At the SevenNet-0+D3(BJ) (machine-learned potential) level, Mo2SSeTe2 (P3m1) (+0.75% biaxial strain in the (0001) plane) shows a volume of 22 A^3/atom.
According to PBE, Pb₂SnTiO₆ (#123) (at 12 GPa) has a volume of 13 A^3/atom.